Simulation summary

harmonic transition-state theory on rev-vdW-DF2 predicts that AlH(CH₃)₂Cl(a) → AlH(CH₃)₂(a) + Cl(a) on the Al-terminated (001) face of θ-CuAl₂ (remark: this method missed its lab check on barriers) has a log10 of the backward rate constant in s⁻¹ (300 °C, per site at unit coverages) of 11.0.
r2SCAN-D4//ωB97X-D3(BJ) predicts that the gas-phase dissociative ionization e⁻ + GeH2(PMe3) → GeH2⁺ (as loosely held pieces) + PMe3 + 2 e⁻ (remark: not checked against measurements) has a thermochemical threshold energy at 0 K of 10.58 eV.
ωB97M-V//r2SCAN+rVV10 gives 3-hexyne adsorbed on amorphous SiO2 with 4.1 Si-CH3 per nm² (coverage 0.69 per nm², intact) (remark: not checked against measurements; one small patch, and a learned potential made the glass; at best metastable, as a reacted form is lower in r2SCAN+rVV10) an adsorption energy (negative if bound) of -0.73 eV.
r2SCAN-D4//ωB97X-D3(BJ) predicts that dissociative ionization of gaseous Fe(C₆H₆) by electron impact yielding Fe⁺ + C₆H₆ + 2 e⁻ (remark: not checked against measurements; a ground state's spin is unsure) has a thermochemical threshold energy at 0 K of 8.95 eV.